First-principles data

[PET-OMat-S (machine-learned potential)] orthorhombic Mo1 Se8 V1 W2 (Pmm2, No. 25), neutral vacant tungsten site (Va_W) (site 2 of 2), 24-atom supercell, referenced to the pure elements (remark: doubtful: it includes the strain energy of another functional's geometry): defect formation enthalpy ΔHf = 4.3 eV
[PBEsol] triclinic Al1 Ga3 In1 Sb5 (P1, No. 1), neutral vacant antimony site (Va_Sb) (next to 2 Ga and 2 In), 30-atom supercell, referenced to the pure elements (remark: doubtful): defect formation enthalpy ΔHf = 2.1 eV
[PET-OMat-S+D3(BJ) (machine-learned potential)] Y2Sc2GaN5 (R3m), neutral Sc vacancy (site 2 of 2), 30-atom cell, from the pure elements: defect formation enthalpy ΔHf = 9.7 eV
[HSE06] cubic Bi3 Y4 (I4̄3d, No. 220), neutral interstitial bismuth (Biᵢ), Y-rich environment, 28 atoms per supercell (remark: doubtful: it includes the strain energy of another functional's geometry): defect formation enthalpy ΔHf = 5.0 eV
[r²SCAN+D3(BJ)+SOC] Rh3Cu3S8 (R-3m), neutral S vacancy (next to 2 Cu and 2 Rh), 28-atom cell, from the pure elements (remark: doubtful: it includes the strain energy of another functional's geometry): defect formation enthalpy ΔHf = 1.7 eV
[HSE06] orthorhombic C3 O1 Ti4 (Cmmm, No. 65), neutral vacant carbon site (Va_C) (site 2 of 2), 32-atom supercell, referenced to the pure elements (remark: doubtful: it includes the strain energy of another functional's geometry): defect formation enthalpy ΔHf = 1.0 eV
[PBEsol] Sn8Ge7Si (P3m1), neutral Sn vacancy (site 4 of 8), 48-atom cell, from the pure elements: defect formation enthalpy ΔHf = 0.6 eV
[MS0] BiTeO4 (Cc), neutral Te-on-Bi antisite (8-fold site), 24-atom cell, from the pure elements (remark: doubtful: it includes the strain energy of another functional's geometry): defect formation enthalpy ΔHf = 2.3 eV
[HSE06] YPdGa2Al4 (P4/mmm), neutral Al-on-Y antisite, 32-atom cell, from the pure elements (remark: doubtful: it includes the strain energy of another functional's geometry): defect formation enthalpy ΔHf = 3.8 eV
[PBEsol] monoclinic As1 Nb2 P1 (C2, No. 5), neutral vacant niobium site (Va_Nb) (site 2 of 4), 36-atom supercell, referenced to the pure elements (remark: doubtful): defect formation enthalpy ΔHf = 4.4 eV
[PET-OMat-S (machine-learned potential)] CaCuSn (Pnma), neutral Ca interstitial, 24-atom cell, from the pure elements: defect formation enthalpy ΔHf = 2.3 eV
[r²SCAN] tetragonal Ru1 Sn4 Zn1 (I4/mcm, No. 140), neutral zinc-on-ruthenium antisite (Zn_Ru), 24-atom supercell, referenced to the pure elements: defect formation enthalpy ΔHf = 3.0 eV
[PBEsol] orthorhombic Ir1 O8 Ti2 W1 (Cmm2, No. 35), neutral vacant oxygen site (Va_O) (site 4 of 4), 24-atom supercell, referenced to the pure elements (remark: doubtful: the cell isn't fully relaxed): defect formation enthalpy ΔHf = 4.4 eV
[mBEEF] hexagonal Fe3 Sn1 Ta2 (P6₃/mmc, No. 194), neutral vacant tantalum site (Va_Ta), 36-atom supercell, referenced to the pure elements (remark: doubtful: it includes the strain energy of another functional's geometry): defect formation enthalpy ΔHf = 2.6 eV
[PBEsol] tetragonal Al1 Ga4 La5 (P4/mmm, No. 123), neutral vacant aluminum site (Va_Al), 40-atom supercell, referenced to the pure elements: defect formation enthalpy ΔHf = 1.1 eV
[r²SCAN] cubic Fe1 Hf1 In1 Rh1 (F4̄3m, No. 216), neutral vacant rhodium site (Va_Rh), 32-atom supercell, referenced to the pure elements (remark: doubtful: the run may have ended in a false, metastable or unconverged electronic or spin state): defect formation enthalpy ΔHf = 2.0 eV
[optB88-vdW] Y4AsTe3 (Cmmm), neutral Te vacancy (site 2 of 2), 32-atom cell, from the pure elements (remark: doubtful: it includes the strain energy of another functional's geometry): defect formation enthalpy ΔHf = 3.6 eV
[r²SCAN+rVV10] orthorhombic Al3 As1 In1 Sb3 (Amm2, No. 38), neutral vacant aluminum site (Va_Al) (next to 1 As and 3 Sb), 32-atom supercell, referenced to the pure elements: defect formation enthalpy ΔHf = 3.2 eV
[LDA] rhombohedral Ca2 Ni3 Pt1 (R3̄m, No. 166), neutral nitrogen in an interstitial position (Nᵢ), 24-atom supercell, referenced to the pure elements (remark: doubtful: it includes the strain energy of another functional's geometry): defect formation enthalpy ΔHf = -1.5 eV
[SevenNet-l3i5 (machine-learned potential)] tetragonal Co1 Mg4 (I4/m, No. 87), neutral interstitial magnesium (Mgᵢ), Co-rich environment, 60 atoms per supercell: defect formation enthalpy ΔHf = 0.8 eV
[r²SCAN] orthorhombic Co2 Si2 U1 (Fmmm, No. 69), neutral vacant uranium site (Va_U), 30-atom supercell, referenced to the pure elements (remark: doubtful): defect formation enthalpy ΔHf = 4.7 eV
[PET-MAD-S 1.6 (machine-learned potential)] rhombohedral C5 Ta3 Ti2 (R3̄m, No. 166), neutral tantalum-on-titanium antisite (Ta_Ti), 40-atom supercell, referenced to the pure elements: defect formation enthalpy ΔHf = 0.5 eV
[rVV10] rhombohedral Bi1 Pt2 Se3 (R3̄m, No. 166), neutral vacant platinum site (Va_Pt) (6-fold site), 48-atom supercell, referenced to the pure elements: defect formation enthalpy ΔHf = 1.1 eV
[optB88-vdW] hexagonal As2 Ba3 P1 (P6̄2m, No. 189), neutral vacant barium site (Va_Ba) (site 1 of 2), 36-atom supercell, referenced to the pure elements (remark: doubtful: it includes the strain energy of another functional's geometry): defect formation enthalpy ΔHf = 4.3 eV